Fe2CoAl2B2 (space group Cmmm), (101) surface
functional: r²SCAN
WF: 4.93 eV

Sr2Bi (space group I4/mmm), (112) surface
functional: r²SCAN+rVV10
WF: 2.87 eV

Ti2Ge (space group I4/mcm, no. 140), (211) slab
functional: r²SCAN
WF: 4.24 eV

InSm4Se2 (space group Cmcm, no. 63), (130) slab
functional: r²SCAN+rVV10
WF: 3.25 eV